With r2SCAN meta-GGA, we obtain for the (111̄) monoclinic Al₃CoO₆ surface [No. 7] (spin-paired calculation) a surface energy of 1.91 J m⁻².

With r2SCAN+rVV10, we obtain for the (0001) trigonal CClSr surface [No. 164] a surface energy of 0.07 J m⁻².

Calculations on the (001) surface of LaNiSb2 [P4/nmm] (no spin) with r2SCAN+rVV10 yield a surface energy of 1.11 J m⁻².

Calculations on the (101̄1) rhombohedral La₂LiRh₃ surface [No. 166] with r2SCAN meta-GGA yield a surface energy of 1.03 J m⁻².

With r2SCAN meta-GGA, we obtain for the (310) cubic CLa₃N₃Th surface [No. 221] a surface energy of 0.80 J m⁻².

Calculations on the (11-1) surface of LaCuS2 [P21/c] with r2SCAN+rVV10 yield a surface energy of 0.66 J m⁻².

Calculations on the (112) tetragonal AcCuSi₃ surface [No. 107] with r2SCAN meta-GGA yield a surface energy of 0.82 J m⁻².

Calculations on the (111) CsCl-type RhSc surface with r2SCAN meta-GGA yield a surface energy of 2.01 J m⁻².

Calculations on the (011̄2) rhombohedral Br₃CdPb surface [No. 148] with r2SCAN+rVV10 yield a surface energy of 0.09 J m⁻².

Calculations on the (110) cubic HgNi surface [No. 221] (spin-paired calculation) with DFT (PBE) yield a surface energy of 0.83 J m⁻².

With r2SCAN meta-GGA, we obtain for the (001) tetragonal Al₂BaPt₂ surface [No. 139] (different surface termination) a surface energy of 0.99 J m⁻².

With DFT (PBE), we obtain for the (100) A15 AlMo₃ surface a surface energy of 2.75 J m⁻².

With r2SCAN meta-GGA, we obtain for the (331) cubic AuBa₂Pd surface [No. 225] a surface energy of 0.52 J m⁻².

Calculations on the (001) tetragonal B₂BaRu₂ surface [No. 139] (different surface termination) with r2SCAN meta-GGA yield a surface energy of 1.21 J m⁻².

With DFT (PBE), we obtain for the (111) AuCu3-type In₃Y surface a surface energy of 0.61 J m⁻².

With r2SCAN meta-GGA, we obtain for the (101) surface of LaRhGe [Pnma] a surface energy of 0.80 J m⁻².

Calculations on the (100) rocksalt scandium bismuthide surface [No. 225] with r2SCAN+rVV10 yield a surface energy of 0.68 J m⁻².

With r2SCAN meta-GGA, we obtain for the (011̄2) rhombohedral Ba₂InRh₃ surface [No. 166] a surface energy of 0.78 J m⁻².

Calculations on the (101̄4) rhombohedral Bi₂KTe₄ surface [No. 166] with r2SCAN meta-GGA yield a surface energy of 0.03 J m⁻².

With r2SCAN meta-GGA, we obtain for the (010) orthorhombic Cl₁₆F₁₆K₇LiSc₈ surface [No. 42] a surface energy of 0.41 J m⁻².

Calculations on the (110) monoclinic Cr₂HgO₇ surface [No. 5] (spin-paired calculation) with r2SCAN+rVV10 (remark: may be polar) yield a surface energy of 0.48 J m⁻².

With DFT (PBE), we obtain for the (111) surface of YRu [Pm-3m] a surface energy of 1.38 J m⁻².

With r2SCAN meta-GGA, we obtain for the (201) tetragonal Ge₂Th₃ surface [No. 127] a surface energy of 1.28 J m⁻².

With DFT (PBE), we obtain for the (210) cubic TcV surface [No. 221] a surface energy of 3.26 J m⁻².